formula; space group; case; functional; calculated smallest direct gap [eV]
CsCNSe(010) surface; Pnma; d_slab = 15.9 Å; rSCAN; 4.208
RbNaCdO2; -; thin (001)-oriented layer, roughly 7 angstroms thick, using the ordered phase's crystallographic axes; HISS; 3.260
calcium hexafluorotitanate(001) surface; Fm-3m; d_slab = 4.1 Å; DFT (r2SCAN); 5.148
Ag2Sn3Se8(110) surface; C2/m; d_slab = 13.0 Å; HISS; 1.630
Ga2BAs3; I-4m2; (100) surface, 3.8 Å film; hybrid DFT (HSE06); 2.036
Sb6S2Te7; C2/m; -; hybrid DFT (HSE06); 0.549
ScCuOS(11-20) surface; R-3m; d_slab = 5.4 Å; HISS; 2.419
AsSe2; C2/m; sheet, 5 layers; HSE12s; 1.684
PtAgO2; P2/m; -; DFT (r2SCAN); 1.021
cesium magnesium tribromide; P6_3/mmc; -; GW (G0W0@r2SCAN); 6.531
YScInN3(100) surface; P4/nmm; d_slab = 9.9 Å; DFT (r2SCAN); 0.774
Pb4SnSTe4; Cm; -; DFT (r2SCAN); 0.687
InGa3P3Sb(11-20) surface; P3m1; d_slab = 6.0 Å; hybrid DFT (HSE06); 1.301
Fr2NaAlCl6(110) surface; Fm-3m; d_slab = 14.6 Å; hybrid DFT (HSE06); 4.998
Mg2Cd2S3Te; P3m1; (11-20) surface, 4.2 Å film; DFT (LDA); 2.816
KGaPo2(101) surface; I4/mcm; d_slab = 5.5 Å; DFT-PBEsol; 1.524